| Compound | Case | Method | Remark | ΔH_rxn(298 K) [eV] |
|---|---|---|---|---|
| the reaction Ir(CH2CHCHCH2)Cp(g) + 81/8 O2(g) → Ir(s) + 9 CO2(g) + 13/4 H2(g) + 9/4 H2O(g) | - | ωB97M(2) with measured sublimation enthalpies | the same calculation in ωB97M-V missed its lab check | -43.62 |
| reaction Ru(PhEt)(chd)(g) + 5 CH3CH2OH(g) → Ru(s) + 5 CH3CHO(g) + 7 C2H4(g) | PhEt: ethylbenzene, chd: 1,3-cyclohexadiene | ωB97M(2) with measured sublimation enthalpies | the same calculation in ωB97M-V missed its lab check | 6.04 |
| the reaction 2 Al(CH3CH(CH2)CH3)3(g) + NiCp(NO)(g) → NiAl(s) + AlCp(g) + 6 CH3C(CH2)CH3(g) + 3 H2(g) + NO(g) | - | ωB97M-V with measured sublimation enthalpies and rev-vdW-DF2's formation energy of the solid | this method missed its lab check | 2.86 |
| reaction 7/2 [AlH(CH3)2]2(g) + 1/3 [CuI]3(g) → CuAl2(s) + 4 Al(CH3)3(g) + Al(CH3)2I(g) + 7/2 H2(g) | - | ωB97M-V with measured sublimation enthalpies and rev-vdW-DF2's formation energy of the solid | this method missed its lab check | 0.92 |